Calculated properties

Y2ScAlO6, (11-20) film, about 8 Å thick, with Se for the outermost O by WC -> CBM depth below vacuum 4.24 eV
GeSSe, 2D slab by HSE06@PBE (remark: doubtful) -> CBM depth below vacuum 5.79 eV